{"compound": "Mg2Pd2Pt3", "space_group": "C2/m", "method": "DFT-r2SCAN", "reflectance (450 nm) [%]": 59, "reflectance (550 nm) [%]": 62, "reflectance (633 nm) [%]": 64, "reflectance (650 nm) [%]": 64}
{"compound": "InGaP2S8", "space_group": "P222", "method": "r2SCAN with spin–orbit coupling", "valence spin splitting [meV]": 0.00, "conduction spin splitting [meV]": 0.00}
{"compound": "Cs4La3PaS8", "space_group": "R-3m", "method": "r2SCAN+rVV10", "mean Bader charge (Cs) [e]": 0.76, "mean Bader charge (La) [e]": 1.88, "mean Bader charge (Pa) [e]": 2.17, "mean Bader charge (S) [e]": -1.35}
{"compound": "Sc5Ni2Pt", "space_group": "I4/mcm", "method": "DFT-r2SCAN", "shear modulus [GPa]": 13.5, "Young's modulus [GPa]": 38.6, "Poisson ratio": 0.43, "density [g/cm³]": 5.96, "hydrostatic bulk modulus [GPa]": 92.5, "universal anisotropy index": 0.95}
{"compound": "Na4CdPt3O8", "space_group": "C2/m", "method": "DFT-r2SCAN", "formation energy [eV per atom]": -1.18}
{"compound": "Y6CuSe3S2", "space_group": "C2/m", "method": "DFT-r2SCAN", "width of hyperbolic range [eV]": 0.00, "mean interband ε2 from 800 to 2500 nm": 27}
{"compound": "In4IBrCl2", "space_group": "P2/m", "method": "r2SCAN+rVV10", "distance to the next valence band [eV]": 0.13}
{"compound": "Cu2AuInS4", "space_group": "I-42m", "method": "DFT-r2SCAN", "theoretical band gap with spin-orbit coupling [eV]": 0.00}
{"compound": "Ca2TaWN5", "space_group": "Cmc2_1", "method": "DFT-r2SCAN", "hole mass (along a) [m_e]": 1.2, "hole mass (along c) [m_e]": 1.7, "hole mass (along b) [m_e]": 3.2}
{"compound": "CaBi2NiO6", "space_group": "P2_1/c", "method": "r2SCAN+U shifted to the HSE06 gap", "refractive index at long wavelengths": 2.64, "electronic permittivity": 6.95, "refractive index at 589 nm": 3.09, "birefringence at long wavelengths": 0.173, "birefringence at 589 nm": 0.360, "onset of direct absorption at 1 per μm [eV]": 2.19}
{"compound": "KPI4", "space_group": "C2", "method": "r2SCAN+rVV10", "mean electron effective mass [electron masses]": 1.80}
{"compound": "TiTa5", "space_group": "Cmmm", "method": "DFT-r2SCAN", "formation energy [eV per atom]": 0.04}